According to PBEsol, Nb at the coincidence interface of Cu(111) with N-terminated WC-type TaN(0001) (one solute atom per 0.66 nm², matched at 4:3 surface cells, rotated by 30°, TaN strained by -0.6% and -0.6%) (remark: not checked against measurements; an idealized interface, with no sites tried inside the TaN; may depend strongly on the coverage; the two sides sheared, so it depends on the coverage) has a solute binding energy at the most stable site relative to a substitutional site in bulk Cu, negative if bound of -2.91 eV.
At the LDA level, perovskite CaTiO3 with 1 K for Ca and 1 Ta for Ti per 8 formula units (SQS, no configurational averaging, zero stress, space group: P1, pseudocubic axes: a ≤ b ≤ c) (remark: the same calculation in r2SCAN+rVV10 missed its lab check; the perovskite cell's tilts and polarity may come from its cation order; the cell is polar, so this may be a frozen ferroelectric's response) shows a soft phonon frequency for polarization along a of 95 cm⁻¹, a soft phonon frequency for polarization along b of 48 cm⁻¹, a frequency of the c-polarised soft phonon of 125 cm⁻¹, a Δε_soft/ε_ion along a of 0.14, a soft-mode fraction of the ionic dielectric constant along b of 0.71 and a relative contribution of the soft mode to the lattice dielectric constant along c of 0.10.
At the rev-vdW-DF2 level, the reaction Ru(CH2CHCHCH2)(PhEt)* + O* → Ru(cyclo[C(CHCH3)CHCHCHCHCH])(CH2CHCHCH2)* + OH* on Ru(0001) precovered with 7.5 O per nm² (1.59 nm² cell, PhEt: ethylbenzene) (remark: this method missed its lab check on clean surfaces' barriers; an adsorbate's ring lies on the surface, and has nearly left its metal; an adsorbed state may be short-lived; the barrier may be far too high, as the path may not begin at the reactant's lowest pose; the barrier may be too low, as DFT didn't follow the whole path) shows an energy barrier measured from the isolated adsorbed reactants of 1.25 eV.
According to rev-vdW-DF2, cyclo[CH2CH2CHCHCH2CHCHCH] adsorbed on Al/Cu-terminated η2-CuAl(001) (axes b < c < a) (remark: this method missed its lab check) has a formation energy relative to CH4(g) and H2(g) of 7.25 eV.
According to LC-ωPBE-D3(BJ)/SMD//B3LYP-D4, the aqueous cleavage of the Ge-Ge bond of Ge(OH)-Ge at a corner of a ten-atom germanium cage capped with H, as on a (111) face (a cluster model of germanium), by HF2⁻ (3 additional explicit water molecules, 1 M etchant, associative mechanism) (remark: this method missed its lab check; the change with temperature is unreliable; ωB97M-V's barriers for Ge and SiGe are far above those from measured etch rates) has a log10 of the per-bond transition state theory rate in s⁻¹ at 80 °C in 1 M etchant of -12.2.
At the r²SCAN+rVV10//rev-vdW-DF2 level, dissociation of adsorbed cyclo[CH2CH2CH2CH2CH2CH] into cyclo[CH2CH2CH2CH2CHCH]* and H* on Al/Ru-terminated RuAl(110) (remark: the same calculation in rev-vdW-DF2 missed its lab check; the slab's lower magnetic state isn't used) shows an activation energy (E_a) relative to the adsorbed reactant state of 0.08 eV.
At the r²SCAN-D4/SMD//B3LYP-D4 with no outer waters and a literature proton hydration energy level, the aqueous equilibrium [ScF3(H2O)3] ⇌ [ScF3(OH)(H2O)2]⁻ + H⁺ (remark: the same calculation in ωB97M-V/SMD missed its lab check; the method's mean absolute error on like measurements is 4.0 log units) shows a −log₁₀ K_a (T = 25 °C) of 10.3.
At the HSE06 on r²SCAN geometries level, a Zn atom (bonded to 4 O; 2.86 Å from the defect) at an O vacancy holding one H (charge -1; as H on metal; the missing O was bonded to 1 In, 1 Ga and 2 Zn; nearest metals In at 1.6 Å, Ga at 1.6 Å, Zn at 2.5 Å, Ga at 2.9 Å and Zn at 2.9 Å) in amorphous In-Ga-Zn oxide (In:Ga:Zn = 1:1:2) (remark: such values missed their lab check; a learned potential made the glass; metals trap two of the electrons, and in HSE06 such forms are almost never as stable as charge +1) shows a ⁶⁷Zn quadrupole coupling C_Q (eQV_zz/h) of -16.3 MHz.
At the ωB97M-V/C-PCM//B3LYP-D4 with no outer waters level, the complex-formation step [Cd(H2PO4)(H2O)5]⁺ + H2PO4⁻ → [Cd(H2PO4)2(H2O)4] + H2O in aqueous medium (ligand, in any protonation state: phosphate) (remark: the same calculation in ωB97M-V/SMD missed its lab check) shows a log₁₀ K_bind (25 °C) of 10.3.
At the r²SCAN on HSE06 geometries level, a complex of a carbon substitutional on oxygen and a lanthanum substitutional on hafnium (CO–LaHf) in baddeleyite-type HfO2 (charge -2, spin 1/2, on the O site with 4 Hf at a mean 2.20 Å, about C1 symmetry, nucleus: O with 3 Hf at 2.04 to 2.17 Å, 2.85 Å from the atom with the most spin) shows a ¹⁷O quadrupolar coupling constant C_Q of -0.69 MHz and an integrated spin magnetization in the atom's Voronoi volume of 0.033 electrons.
According to LAK with a full core hole on r²SCAN geometries, an O atom (neighbours Ga at 1.85 Å (which has 4 O), Zn at 1.97 Å (3 O), Zn at 2.06 Å (3 O), Zn at 2.09 Å (5 O); 2.75 Å from the defect) at an O vacancy (charge 0; the missing O was bonded to 1 Ga and 2 Zn; nearest metals Ga at 1.5 Å, Zn at 1.6 Å, Zn at 2.0 Å, Ga at 3.1 Å and Zn at 3.6 Å) in amorphous Ga-Zn mixed oxide with a molar Ga-to-Zn ratio of 1:2 (broadening = 1 eV, energy calibrated to expt. ZnO peak) (remark: not checked against measurements; a learned potential made the glass) has a X-ray absorption cross-section σ at O K-edge peak 1 of 2 of 0.92 Mb and an O K-edge XANES peak height (absolute cross section, 2nd of 2 peaks) of 0.55 Mb.
According to transition-state theory on r²SCAN on r²SCAN+rVV10 geometries, one Cl2 molecule in amorphous GeS2 (remark: not checked against measurements; a learned potential made the glass; for the intact gas, which may also react with the glass; uncertain by an order of magnitude or more; a real film may be far more permeable; in some cells the gas reacts beyond the saddle, or the barrier is only a lower bound for its path, or one of the path's saddles is unconfirmed, so the barrier may be too low) has a median log10 gas permeability over 5 cells (mol·m⁻¹·s⁻¹·Pa⁻¹, dilute limit, 200 °C) of -27.4 and a median log10 gas permeability over 5 cells (mol·m⁻¹·s⁻¹·Pa⁻¹, dilute limit, 400 °C) of -23.9.
At the transition-state theory with Eckart tunneling on ωB97M-V//ωB97X-D3(BJ) level, the gas-phase ligand exchange SiH2I2 + TiCl4 → SiHClI2 + TiHCl3 (remark: not checked against measurements; part of the path wasn't followed, so the barrier may be higher) shows a log₁₀ reaction probability per collision (100 °C, high-pressure limit) of -21.1, a log₁₀ reaction probability per collision (200 °C, high-pressure limit) of -17.9, a log₁₀ reaction probability per collision (300 °C, high-pressure limit) of -15.7 and a log₁₀ reaction probability per collision (400 °C, high-pressure limit) of -14.2.
According to PBE0-D3(BJ)//ωB97X-D3(BJ), the gas-phase reaction WCl5 + Si(OH)(NH2)3 → W(OSi(NH2)3)Cl4 + HCl (second reactant: a molecular model of a silanol on nitride; surface modeled: silicon nitride) (remark: not checked against measurements; the new group bends back onto the metal, which a surface may not allow; strong spin-orbit coupling is left out) has a H(products) − H(reactants) at 298 K of -101.9 kJ mol⁻¹.
According to HSE06 on r²SCAN geometries, a Zn atom (bonded to 6 O; to 5 O without the defect; 3.75 Å from the defect) at interstitial H (charge -1; as a hydroxyl; nearest metals Ga at 2.3 Å, In at 2.6 Å, In at 2.8 Å, In at 2.8 Å and Ga at 3.0 Å) in amorphous In-Ga-Zn-O (In:Ga:Zn = 3:1:2) (remark: such values missed their lab check; a learned potential made the glass; it may ionize in a larger cell; metals trap two of the electrons, and in HSE06 such forms are almost never as stable as charge +1) has a ⁶⁷Zn quadrupole coupling C_Q (eQV_zz/h) of -25.7 MHz.
At the ωB97M-V/SMD//B3LYP-D4 level, the intermediate in the aqueous cleavage of the Si-O bond of Si(OH)3-OB(OH)2 (a cluster model of borosilicate glass) by F⁻ with NH4⁺ (3 further explicit waters, etchant at 1 mol/L, its parts already together, associative path; at this point: adduct) shows a Wiberg bond order (WBO) of the silicon–oxygen bond to the leaving group of 0.53, an IAO atomic charge at the Si centre of 1.92 e, a leaving O atom charge (IAO) of -0.89 e and a Si-F WBO (newly formed bond) of 0.47.
At the r²SCAN level, Ge substituting for Cu at the Σ5 (310)[001] symmetric tilt grain boundary in fcc Cu (one Ge atom per 0.20 nm² of boundary, pulled along its normal at 0 K with the lateral lattice held, 40-site bicrystal 3.6 Å across at its narrowest with boundaries 12 Å apart, strain counted from the clean bicrystal's length, tension positive) shows a normal stress σ at a strain of 0% of -2.1 GPa, a normal stress σ at a strain of 3% of 3.4 GPa, a normal stress σ at a strain of 6% of 7.9 GPa, a normal stress σ at a strain of 9% of 11.2 GPa, a normal stress σ at a strain of 12% of 13.3 GPa and a normal stress σ at a strain of 13.5% of 13.8 GPa.
According to LAK on r²SCAN geometries, an In atom (bonded to 6 O at 2.12 to 2.31 Å) in amorphous In-Ga-Zn oxide (In:Ga:Zn = 4:1:1) (defect-free, quenched sample 6) (remark: such values missed their lab check, which had only other elements; a learned potential made the glass) has a ¹¹⁵In quadrupolar coupling constant C_Q of 140 MHz.
At the LC-ωPBE-D3(BJ)/SMD//B3LYP-D4 level, H3PO4-mediated Ge–O bond scission in the GeO2 model cluster GeCl(OH)2-OGeH3 in water (3 additional explicit water molecules, 1 M etchant, associative mechanism) (remark: this method missed its lab check) shows an overall free-energy barrier ΔG‡ (25 °C, largest climb from the reactants or any earlier minimum) of 28.4 kJ mol⁻¹ and a log10 of the per-bond transition state theory rate in s⁻¹ at 25 °C in 1 M etchant of 7.8.
According to PBE0-D3(BJ)//ωB97X-D3(BJ), gas-phase ligand exchange between PtCl2(CO)2 and Al(C2H5)3 to form Pt(C2H5)Cl(CO)2 and Al(C2H5)2Cl (remark: not checked against measurements) has a H(products) − H(reactants) at 298 K of -120.6 kJ mol⁻¹.
At the RPBE//r²SCAN+rVV10 level, the etch step (*Ge)GeF3 + H2O(g) → *GeH + GeF3(OH)(g) (H2O breaking the last Ge-Ge back bond; once the site has reacted with 2 HF) on H/Ge(111) at a coverage of one H on every top-layer Ge atom (1.25 nm² supercell) (remark: r2SCAN+rVV10 missed its lab check on barriers) shows an E(TS) − E(adsorbed reactants) of 1.63 eV and a barrier height relative to the separated reactants of 1.61 eV.
At the transition-state theory with Eckart tunneling on r²SCAN-D4//ωB97X-D3(BJ) level, the gas-phase abstraction Ru(acac)2(CO)2 + CH3 → Ru(CH3C(O)CHC(CH2)O)(acac)(CO)2 + CH4 (acac: acetylacetonate) (remark: not checked against measurements) shows a common logarithm of the high-pressure limiting rate coefficient in cm³ molecule⁻¹ s⁻¹ at 100 °C of -15.8, a common logarithm of the high-pressure limiting rate coefficient in cm³ molecule⁻¹ s⁻¹ at 200 °C of -15.4, a common logarithm of the high-pressure limiting rate coefficient in cm³ molecule⁻¹ s⁻¹ at 300 °C of -15.1 and a common logarithm of the high-pressure limiting rate coefficient in cm³ molecule⁻¹ s⁻¹ at 400 °C of -14.8.
At the PBE0-D3(BJ) on r²SCAN+rVV10 geometries level, the reaction Si-CH3 + HBr → Si-Br + CH4 of one molecule with one Si-CH3 bond in organosilicate glass (SiCOH) with CH3/Si = 1 (Si22C22O33H66 model) (one bond chosen for a low TS, 1.85 Å long, coordination 2 O + 2 C at the attacked Si and 3 H + 1 Si at the leaving C, angles to the bond at that C 111°, 111°, 113°) (remark: the glass is a bond-switching model) shows a theoretical gamma-point energy gap of the simulation cell before exposure to the molecule of 7.66 eV, a theoretical cell bandgap at the Γ point with the molecule adjacent, prior to reaction of 7.67 eV, a theoretical E_g(Γ) at the transition state of 5.74 eV and a theoretical Γ-point electronic gap of the cell in the reaction's final state of 7.71 eV.
According to ωB97M-V/SMD//B3LYP-D4, the first intermediate in the aqueous cleavage of the Ge-Ge bond of GeH2(GeH3)-GeH3 (a cluster model of germanium) by F⁻ (4 further explicit waters, etchant at 1 mol/L, direct path with no adduct; at this point: with the bond broken and a new group on the center) has a Wiberg bond order (WBO) of the germanium–germanium bond to the leaving group of 0.08, an IAO atomic charge at the Ge centre of 0.67 e, a leaving Ge atom charge (IAO) of -0.34 e and a Ge-F WBO (newly formed bond) of 0.48.